DFT-PBEsol gives Cu2O in #224 (uniaxially strained by +2% along [111]) a lowest optical phonon at the zone centre (negative if imaginary) of 58.84 cm⁻¹.
PET-OMat-S (machine-learned potential) gives MgCaAsI in #25 a lowest optical phonon at the zone centre (negative if imaginary) of 38.57 cm⁻¹.
DFT-PBEsol predicts that PtNa2H6 in #225 (ε_biax = +2% in the (001) plane) has a lowest optical phonon at the zone centre (negative if imaginary) of 130.6 cm⁻¹, a mean electronic relative permittivity of 3.372, a long-wavelength refractive index (mean over directions) of 1.836 and a birefringence (extraordinary less ordinary index) of 0.001.
SevenNet-0 (machine-learned potential) gives MgZnGe2O6 in R3 a lowest optical phonon at the zone centre (negative if imaginary) of 120.6 cm⁻¹.
PET-MAD-S 1.6 (machine-learned potential) gives TiZrN2 in #187 (ε_biax = -1.5% in the (0001) plane) a lowest optical phonon at the zone centre (negative if imaginary) of 214.8 cm⁻¹.
PET-OMAD-S (machine-learned potential) gives 4H-SiC in P63mc a lowest optical phonon at the zone centre (negative if imaginary) of 186.5 cm⁻¹.
DFT-PBE gives WP2 in #194 a lowest optical phonon at the zone centre (negative if imaginary) of 72.77 cm⁻¹.
PET-MAD-S 1.6 (machine-learned potential) predicts that Sn4CdSeTe4 in #107 has a lowest optical phonon at the zone centre (negative if imaginary) of -70.18 cm⁻¹.